When C32H28Co3N6O10 in P-1 is calculated with HSE06, the calculated Eg (direct) is 3.06 eV.
We ran r2SCAN on TlMn3S5 in P-1 and found that its EF-referenced center of mass of the occupied S 3p partial DOS is -3.41 eV.
We ran r2SCAN on Y₃Sc₂Ag₃ in Immm and found that its stiffness coefficient c44 is 24.5 GPa, its stiffness coefficient c55 is 31.9 GPa and its stiffness coefficient c66 is 37.9 GPa.
When Ni₄CuSi in C2/m is calculated with r2SCAN (remark: metallic, and in good metals electrons carry most of the heat), the ratio of bulk modulus to shear modulus is 3.14, the longitudinal wave velocity is 5.97 km s⁻¹, the shear wave velocity is 2.82 km s⁻¹, the average speed of sound is 3.18 km s⁻¹, the θ_Debye is 430 K and the glass limit of κ_lat is 1.3 W/(m K).